Calculated properties

ωB97M-V/SMD//B3LYP-D4 run on aqueous cleavage of the Si-O bond of Si(C(CH3)3)(OH)2-OSiH3 (a cluster model of a low-k film or a silane's monolayer) by OH⁻, 3 additional explicit H₂O, etchant at 1 mol L⁻¹, associative reaction path (remark: this method missed its lab check; the change with temperature is unreliable) finished: Gibbs energy barrier at 80 °C (largest rise from the reactants or any minimum reached first) = 75.7 kJ/mol, log10 of the Eyring rate per bond in s⁻¹ (80 °C, 1 mol/L of etchant) = 1.7
ωB97M-V/SMD//B3LYP-D4 run on aqueous cleavage of the Si-O bond of Si(OH)3-OAl(OH)3⁻ (a cluster model of a silicate of Al) by F⁻, 3 additional explicit H₂O, etchant at 1 mol L⁻¹, associative reaction path (remark: this method missed its lab check; the change with temperature is unreliable; continuum solvation is poor at so high a charge; the metal has fewer neighbors than in many solids, so may react far more easily than its film; the metal may hold too few waters; forms with a further bridge, which can be much lower, were left out) finished: Gibbs energy barrier at 80 °C (largest rise from the reactants or any minimum reached first) = 113.6 kJ/mol, log10 of the Eyring rate per bond in s⁻¹ (80 °C, 1 mol/L of etchant) = -3.9
ωB97M-V/SMD//B3LYP-D4 run on reaction in which H₂O₂ oxidises the Ge–Ge bond of the germanium model fragment GeF₃-GeH₃ in an aqueous medium, 3 additional explicit water molecules, 1 M etchant, stepwise oxidation (remark: this method missed its lab check; the change with temperature is unreliable; B3LYP-D4 and ωB97M-V disagree, so the saddle may be misplaced; ωB97M-V's barriers for Ge and SiGe are far above those from measured etch rates) finished: Gibbs energy barrier at 80 °C (largest rise from the reactants or any minimum reached first) = 97.8 kJ/mol, log10 of the Eyring rate per bond in s⁻¹ (80 °C, 1 mol/L of etchant) = -1.6
ωB97M-V/SMD//B3LYP-D4 run on the aqueous cleavage of the Si-O bond of Si(OH)F2-OSi(OH)3 (a cluster model of SiO2) by HF2⁻ with NH4⁺, 3 further explicit waters, etchant at 1 mol/L, its parts already together, associative path (remark: this method missed its lab check; the change with temperature is unreliable) finished: Gibbs energy barrier at 80 °C (largest rise from the reactants or any minimum reached first) = 38.3 kJ/mol, log10 of the Eyring rate per bond in s⁻¹ (80 °C, 1 mol/L of preassociated etchant) = 7.2